DFT results

Compound; Space group; System; experimental value; Functional; Remark; ΔEf [eV per atom]
ScFe2Ga4; #139; -; -; MS1; doubtful: it includes the strain energy of another functional's geometry; -0.4
Al5PAs4; #44; -; -; MACE-MPA-0 (machine-learned potential); -; -0.5
Fe5Ga7; #107; -; -; MACE-MPA-0 (machine-learned potential); -; -0.1
cubic lead hafnate; #221; -; -; DFT-PBEsol; -; -2.6
RbKNaAs; #186; -; -; DFT (LDA); -; -0.4
ScNaV2O7; #5; -; -; DFT-PBEsol; -; -2.7
CdGaPSe; R3m; -; -; DFT-r2SCAN; -; -0.5
YAgCuCd; #216; -; -; DFT-HSE06; doubtful: it includes the strain energy of another functional's geometry; -0.3
elpasolite Cs2NaYbF6; -; -; -; SevenNet-0 (machine-learned potential); -; -2.9
Ag2CoSnS4; #82; -; -; DFT-PBEsol; -; -0.2
HfPt3Se6Te2; #156; -; -; r²SCAN+D3(BJ); -; -0.7
Ba2CoCuN; #123; -; -; DFT-HSE06; -; -0.1
Mn3Co2PtNi2; #69; -; -; DFT-PBEsol; doubtful; -0.1
Ca2AgCuAs2; #187; -; -; DFT-r2SCAN; -; -0.9
PdCu2Cd2; R-3m; -; -; DFT-r2SCAN; -; -0.1
MgCd3S2Se2; #160; -; -; DFT-HSE06; -; -0.9
trimanganese silicide; #225; -; formation enthalpy = -0.295 eV/atom (298 K); DFT-PBEsol; doubtful; -0.4
SrBi2S4; #63; -; -; r²SCAN+rVV10; doubtful: it includes the strain energy of another functional's geometry; -1.1
AgCu3Au3; I4mm; -; -; DFT-r2SCAN; -; 0.0
Co6Al5Ga3; #6; ordered Pm structure with 58% unlike-atom pairs; -; PET-OMat-S (machine-learned potential); -; -0.4
Rb2Sn2SbBi; #156; -; -; DFT-r2SCAN; -; -0.4
MnFe4PdCo2; #47; -; -; DFT-PBEsol; -; 0.1
In3Te2S2; C2/m; -; -; DFT-PBEsol; -; -0.4
Zn3S2Se; #160; -; -; DFT-PBEsol; -; -0.8
LaFe2Sn; #194; -; -; MACE-MPA-0 (machine-learned potential); -; -0.1
Pb2Si3O8; #12; -; -; DFT-HSE06; -; -2.3
KDyO2; R-3m; -; -; DFT-PBEsol; -; -2.8
CrTi2NbN4; #12; -; -; DFT-PBEsol; -; -1.4
Sr2CuSeO6; I4/m; -; -; DFT-r2SCAN; -; -1.8
ScGeTe4; #36; -; -; r²SCAN+rVV10; -; -0.6
InSiTe3; P-31m; -; -; vdW-DF-C09; doubtful: it includes the strain energy of another functional's geometry; -0.2
Cs2SiH6; #225; -; -; DFT-r2SCAN; -; -0.3